Simulation summary

Compound	Space group	System	Functional	Remark	E_form [eV]
hexagonal close-packed rhenium	-	neutral H at an interstitial site (Hᵢ), 48-atom cell, μ_i = μ_i(pure element)	DFT-PBEsol	doubtful	-0.1
Zn2SnGeO6	R3	neutral Sn vacancy, 40-atom cell, from the pure elements	DFT-PBE	-	8.7
GaSe	-	neutral Se vacancy in a sheet, 32-atom cell, Se-rich	DFT (LDA)	doubtful: it includes the strain energy of another functional's geometry	2.3
HfTiNbN₃	Imm2, #44	neutral antisite Nb on the Ti sublattice (Nb_Ti), 30-atom cell, μ_i = μ_i(pure element)	DFT (r2SCAN)	doubtful: it includes the strain energy of another functional's geometry	1.6